First-principles data

1. hexagonal La2O3(0001) + 11.6 HF/nm² (adsorbed on the bare surface), 1.20 nm² surface cell: r²SCAN+rVV10 (remark: a rebuilt layer, which a real surface needn't reach; from a provisional projection) average ICOHP of the H-O bonds for added H coordinated to 1 O -9.39 eV, average H–O ICOBI of added H atoms coordinated to 1 O 0.78